Simulation summary

Hf$_{2}$MoRu (P4/mmm), (110) face, 4.6 Å slab | HSE06 | computed energy gap: 0.0 eV
Zr$_{2}$PdNi$_{2}$, (100) slab, approximately 10 Å thick, indexed in the ordered unit cell, with Fe on the outermost Ni sites | HSE06 | computed energy gap: 0.0 eV
BaPdAs, (11-20) film, about 9 Å thick, with Ni for the outermost Pd | HSE06 | computed energy gap: 0.0 eV
TaV$_{2}$Ni (Ama2) | HSE12s | computed energy gap: 0.0 eV
ScPtPdIn (F-43m), (110) face, 4.6 Å slab | HISS+SOC | computed energy gap: 0.0 eV
Sr$_{2}$Ag$_{2}$ZrSe$_{2}$S$_{3}$ (C2/m) | HSE06 | computed energy gap: 0.9 eV
NiAg$_{2}$Al$_{4}$ (I4mm), (100) face, 4.3 Å slab | r2SCAN | computed energy gap: 0.0 eV
γ-MnO$_{2}$ (C2/m), (001) face, 15.0 Å slab | r2SCAN+rVV10 (remark: not the ground state) | computed energy gap: 0.3 eV; vs experimental value: bulk MnO2 (β, P42/mnm): band gap 0.26 eV
TaCr$_{2}$S$_{6}$ (P-31m) | rev-vdW-DF2 | computed energy gap: 0.0 eV
AgCu$_{3}$Au$_{4}$Sn$_{4}$ (C2/m), (010) face, 19.6 Å slab | HISS | computed energy gap: 0.0 eV
Hf$_{2}$Ru (P4/mmm), (110) face, 4.5 Å slab | r2SCAN | computed energy gap: 0.0 eV
Zr$_{3}$Ti$_{2}$Zn, (110) slab, roughly 9 angstroms thick | HSE06 | computed energy gap: 0.0 eV
MgHgZnS$_{3}$ (Imm2), (010) face, 4.0 Å slab | HSEsol | computed energy gap: 3.0 eV
ordered Sn$_{0.75}$Si$_{0.25}$O$_{2}$ (P3m1) | HSE06 | computed energy gap: 3.9 eV
Ni$_{2}$Si (P4/nmm), (100) face, 15.3 Å slab | MS1 | computed energy gap: 0.0 eV; vs experimental value: bulk Ni2Si (Pnma): band gap 0 eV (metallic, no gap)
ScNi2Ge2 (I4/mmm), (100) surface, 7.7 Å film | HSE06 | computed energy gap: 0.0 eV